Computed values

As2TeS2 (P-1, No. 2) | r2SCAN+rVV10 | ρ: 3.98 g/cm³ | formation energy with respect to competing phases: 44 meV atom⁻¹ | cohesive energy E_c: 3.04 eV per atom
titanium ruthenium telluride TiRu2Te6 (Pnnm, No. 58), no spin | r2SCAN+rVV10 | E_form: -0.35 eV per atom
lithium vanadium molybdenum nitride Li2VMo3N6 (P6322, No. 182), (0001)-oriented surface | r2SCAN meta-GGA | E_surf: 2.28 J/m²
Cu3GeO5 (P2/m) | r2SCAN meta-GGA | computed band gap E_g: 0.44 eV
CaB2H8 (C222, No. 21) | r2SCAN meta-GGA | cell volume per atom: 8.0 A^3/atom
lutetium tantalum manganese carbide Lu2TaMnC3 (Cm, No. 8), double counting: fixed, bands: r2scan, kelvin: 600 | r2SCAN+DMFT at 600 K with a fixed double counting | proportion of states on the magnetic ions at the poorer edge of the DMFT band gap, defined as 0 if the gap is absent or set by a broad band: 0.00 %
beryllium phosphorus nitride (Fd-3m, No. 227) | HSE06 hybrid DFT | computed minimum direct band gap: 5.31 eV | ρ: 4.04 g/cm³ | formation energy with respect to competing phases: 228 meV atom⁻¹
ZnMn3O4 (P-43m) | r2SCAN+U | ρ: 4.74 g/cm³ | formation energy with respect to competing phases: 18 meV atom⁻¹
platinum selenide PtSe (R-3m, No. 166), no spin | r2SCAN+rVV10 | ρ: 11.58 g/cm³ | cohesive energy E_c: 4.73 eV per atom | total DOS at the Fermi energy: 0.509 per eV per atom
LiCoMn3O8 (P213) | r2SCAN+U | computed band gap E_g: 2.28 eV
magnesium tin phosphide MgSn2P2 (P-3m1, No. 164) | r2SCAN+rVV10 | computed band gap E_g: 0.00 eV
SrTeF6 (R-3, No. 148) | r2SCAN meta-GGA | E_form: -2.88 eV per atom
Zr-Fe compound ZrFe3 (R3m, No. 160) | r2SCAN meta-GGA | E_form: -0.15 eV per atom
HoCoFeCl7 (C2) | r2SCAN+U+rVV10 (remark: 4f moments left out; the magnetic order is undecided) | maximum local moment m_max: 3.60 μB | magnetization: 0.00 T | E(lowest non-FM order) − E(FM): -1 meV per magnetic atom
PtSb2S4 (P21/c, No. 14) | r2SCAN+rVV10 | ρ: 5.74 g/cm³ | formation energy with respect to competing phases: 12 meV atom⁻¹ | cohesive energy E_c: 3.80 eV per atom
Co-Sn compound Co3Sn2 (Pnma, No. 62), double counting: fixed, bands: r2scan, kelvin: 600 | r2SCAN+DMFT at 600 K with a fixed double counting | proportion of states on the magnetic ions at the poorer edge of the DMFT band gap, defined as 0 if the gap is absent or set by a broad band: 0.00 %
manganese(II) orthosilicate (R-3, No. 148) | a test of r2SCAN's magnetic order (no splitting calculated) (remark: not an altermagnet) | HSE06 mean altermagnetic band splitting: 0.000 eV
C16TeS2 (P1, No. 1) | diffusion Monte Carlo on cohesion (with LDA's fixed nodes) | DMC cohesive energy: 6.82 eV per atom
BaLaFeMoO6 (P21/m, No. 11) | r2SCAN+U | total magnetic moment per atom: 0.00 Bohr magnetons per atom
nickel molybdenum oxide Ni2MoO5 (I41/amd, No. 141) | r2SCAN meta-GGA | cell volume per atom: 12.5 A^3/atom
Cs-Ca-Sn compound Cs6CaSn8 (Pa-3, No. 205), (210)-oriented surface | r2SCAN meta-GGA | E_surf: 0.23 J/m²
Cs4NaPbNS3 (P-1) | r2SCAN meta-GGA (remark: the magnetic order is undecided) | total magnetic moment per atom: 0.01 Bohr magnetons per atom
lanthanum nickel arsenide La5Ni2As (P21/c, No. 14) | r2SCAN meta-GGA | ρ: 6.73 g/cm³ | formation energy with respect to competing phases: 43 meV atom⁻¹ | cohesive energy E_c: 4.55 eV per atom | total DOS at the Fermi energy: 0.82 per eV per atom
diboron trisulfide (I213, No. 199) | DD-r2SCANH | computed band gap E_g: 6.66 eV; vs experiment: B2S3 (phase not stated): band gap = 3.7 eV